triclinic LaBO3 (No. 2) | HSE06 | calculated direct gap Eg^dir 6.83 eV | calculated energy gap including spin-orbit interaction 6.83 eV